AMSET in r²SCAN with spin-orbit coupling gives Cd3I5 [C2/m] (temperature: 300, carriers: holes, doping: 19) a p-type carrier mobility at 300 K computed with AMSET of 0.0 cm2/V·s, a p-type Seebeck coefficient S (10¹⁹ cm⁻³, 300 K, AMSET) of 463 μV K⁻¹ and a p-type PF_max (AMSET, 300 K) of 1.0 μW/(cm K²).